{"formula": "gaseous Sb(SiMe3)Cl2", "case": "name: dichloro(trimethylsilyl)antimony", "xc": "binary-encounter-Bethe (BEB) theory on Hartree-Fock orbitals with an ωB97M-V threshold", "remark": "not checked against measurements", "electron energy at which the ionization cross section peaks [eV]": 67}
{"formula": "gaseous MgCp2(NH3)", "case": "name: amminebis(cyclopentadienyl)magnesium", "xc": "binary-encounter-Bethe (BEB) theory on Hartree-Fock orbitals with an ωB97M-V threshold", "remark": "not checked against measurements", "electron energy at which the ionization cross section peaks [eV]": 70}